With one-shot HSE06 on r²SCAN+rVV10 orbitals and geometries, we obtain for a free-standing (100) film of 6 cation layers cut from non-polar orthorhombic (Pbcn) Hf0.5Zr0.5O2 (indexed on a 4.9 × 5.7 × 5.2 Å cell, Hf and Zr in alternate planes, at -3% biaxial strain, bare) (remark: not checked against measurements; it may have no barrier to the lower form; only metastable; the k-mesh can miss a band edge) an electron affinity from the bulk band edge for the surface with the higher vacuum level of 2.31 eV and an electron affinity χ of the lower-E_vac face, referenced to the bulk conduction band minimum of 2.05 eV.

Calculations on a free-standing (001) film of 6 cation layers cut from polar orthorhombic (Pca21) HfO2 (polar axis c, 1×2 cell, with 3 × (F⁻ added on the positive face and O replaced by F on the negative face) per 52 Å² cell) with HSE06 on r²SCAN+rVV10 geometries (remark: not checked against measurements; it may have no barrier to the lower form; only metastable; the k-mesh can miss a band edge) yield an electron affinity of the negative polar surface of 2.78 eV.

With one-shot HSE06 on r²SCAN+rVV10 orbitals and geometries, we obtain for a Pbcn SnO2 (001) slab model (α-PbO2 prototype, 3 cation layers, no substrate) (indexed on a 4.7 × 5.7 × 5.2 Å cell, bare) (remark: not checked against measurements; the k-mesh can miss a band edge) a bulk-referenced electron affinity (average of the two surfaces) of 6.10 eV.

With one-shot HSE06 on r²SCAN+rVV10 orbitals and geometries, we obtain for a free-standing (110) film of 6 cation layers cut from rutile (P42/mnm) TiO2 (2×1 cell, bare, doped with 2 N for O and 1 O vacancy per 38 Å² cell, dopants in the second cation layer) (remark: not checked against measurements; one-shot gaps come out too wide in this compound; the k-mesh can miss a band edge) an electron affinity χ on the dopant side of 3.80 eV, an electron affinity of the far surface of 4.82 eV and a calculated electronic band gap (counting any surface states) of 3.30 eV.

Calculations on a free-standing (011) slab of polar orthorhombic (Pca21) ZrO2 with 8 cation layers (polar axis c, with 4 H2O taken up on each face and 1 × (H⁺ taken off on the positive face and H⁺ added on the negative face) per 38 Å² cell) with r²SCAN+rVV10 (remark: not checked against measurements; some molecules are loosely bound and turn easily; sensitive to the arrangement of H; the k-mesh can miss a band edge) yield an electron affinity of the negative polar surface of 1.28 eV.